Calculations on tetragonal SrY$_{2}$S$_{2}$F$_{4}$ (space group I4/mmm) with DFT (r2SCAN) yield a shear elastic modulus of 56 GPa and an elastic modulus (E) of 141 GPa.
With DFT (r2SCAN), we obtain for Fe5CoGaGe (space group Pmm2) a max. atomic moment of 2.78 μB, a saturation magnetization of 1.71 T, an absolute value of the spin polarization at E$_{F}$ of 30 % and a FM stabilisation energy against the most favourable competing order of 65.9 meV per magnetic atom.
Calculations on the (105) surface of Ni3Pd4 (space group I4/mmm) with DFT (r2SCAN) yield a work function Φ of 4.65 eV.
With r²SCAN+U+rVV10, we obtain for orthorhombic FeScSb$_{2}$O$_{6}$ (space group Pcc2) an enthalpy of formation of -2.10 eV atom⁻¹.
Calculations on monoclinic La$_{2}$Th$_{4}$O$_{11}$ (space group Cm) with hybrid DFT (HSE06) yield a computed bandgap of 4.92 eV.
With r²SCAN+rVV10, we obtain for monoclinic NiBTe$_{3}$ (space group C2/m) a net spin moment of 0.00 Bohr magnetons per atom.
Calculations on Ba2CuSbO6 (space group Fm-3m) with r²SCAN+U yield a m$_{net}$ per magnetic atom (spins free to rotate) of 0.00 μB.
Calculations on Cs2Zn2Sb4Te9 (space group C2/m) with HSEsol yield an enthalpy of formation of -0.43 eV atom⁻¹.
Calculations on monoclinic CaAuAlO$_{4}$ (space group P2$_{1}$/c) with DFT (r2SCAN) yield an enthalpy of formation of -2.23 eV atom⁻¹.
In experiments on Fe3B (tetragonal, I-4), the density is 7.3 g/cm³ (theoretical density). Calculations on tetragonal triiron boride (space group P4$_{2}$/n) with DFT (r2SCAN) yield a crystal density of 7.50 g/cm^3, an energy relative to competing phases of 18 meV atom⁻¹, a cohesion energy of 5.21 eV atom⁻¹ and a density of states at the Fermi energy of 0.41 per eV per atom.
With r²SCAN+U+rVV10, we obtain for monoclinic SnMo$_{2}$O$_{6}$ (space group P2$_{1}$/c) a net spin moment of 0.00 Bohr magnetons per atom.
Calculations on tetragonal ZrMnAu$_{2}$ (space group P4/nmm) with DFT (r2SCAN) yield an enthalpy of formation of -0.49 eV atom⁻¹.